Calculated properties

Calculations on Ga substituting for Sn (site 1 of 2) in AuSn2 in Pbca (1 in 16) with PBE (remark: doubtful: the average over energy may be far from the value at the Fermi level itself, and can even change the other way) yield a density of states within about 0.4 eV of the Fermi level of 0.346 states/eV per atom.

Calculations on a (11-20) film of WP (about 10 Å thick, with N for the outermost P) with PBEsol yield a mean distance to the nearest neighbour of 2.271 Å, a height between the outermost atoms of 7.321 Å and a distance from a replaced site to the nearest atom of the rest of the film of 2.053 Å.

With PBE0@PBE, we obtain for the Seᵢ⁰ defect in ordered InSe₀.₇₅S₀.₂₅ in P3m1, #156 (32-atom simulation cell) a calculated widest gap near the Fermi level of 1.679 eV and a calculated gap between filled and empty levels of 1.679 eV.

Calculations on a (101) film of intermetallic Th₂Al (thickness ≈ 9 Å, Ga substituted for the outermost Al) with PBEsol yield a mean distance to the nearest neighbour of 3.009 Å, a height between the outermost atoms of 7.206 Å and a distance from a replaced site to the nearest atom of the rest of the film of 2.798 Å.

Calculations on the V_S⁰ defect in a sheet of TaS₂ (tantalum disulphide) (36-atom simulation cell) with PBEsol yield a density of states within about 0.4 eV of the Fermi level of 0.333 states/eV per atom.

Calculations on the (100) facet of niobium tungsten oxide NbWO₄ in Cmmm, #65 (3.5 Å slab) with PBEsol yield a surface energy of 1.51 J/m².

With PBE+D3(BJ), we obtain for the Zn_In defect (next to 1 In and 3 Se) in ordered InSe₀.₅S₀.₅ in P6̄m2, #187 (1 of 16 replaced) a lattice constant a of 3.952 Å, a lattice constant c of 16.18 Å, a mean distance from the doped site to its 4 nearest neighbours of 2.502 Å and a change in volume per atom of -1.579 %.

With PBE, we obtain for a (10-10) film of Ta₂C (ditantalum carbide) (≈8-Å-thick layer) a lattice constant a of 3.124 Å, a lattice constant b of 4.962 Å, a mean distance to the nearest neighbour of 2.153 Å and a height between the outermost atoms of 6.762 Å.

With PBEsol, we obtain for Pb substituting for Pt in Cu6Ir3Pt in P-6m2 (14.3% Pb) a density of states within about 0.4 eV of the Fermi level of 0.802 states/eV per atom.

Calculations on a sheet of TiSnSeS₃ with PBE yield a work function of 5.92 eV.

Calculations on a (010) film of TiSi2 (about 8 Å thick, with Al for the outermost Si) with LDA yield a mean distance to the nearest neighbour of 2.487 Å, a height between the outermost atoms of 7.334 Å and a distance from a replaced site to the nearest atom of the rest of the film of 2.525 Å.

Calculations on YThNi₄B₄C₂ in Cmmm, #65 with r²SCAN yield a density of 7.742 g/cm³, a mean distance to the nearest neighbour of 1.873 Å, a lattice constant a of 5.107 Å, a lattice constant b of 10.26 Å, a lattice constant c of 5.102 Å and a mean distance from Th to its 4 nearest neighbours of 2.552 Å.